Simulation summary

zincite (ZnO) (under +0.75% shear between [11-20] and [1-100]) was studied in HSE06, where its mean electron mass equals 0.24 electron masses. In experiments on unstrained ZnO (wurtzite, P63mc), the electron mass is 0.24 m_e.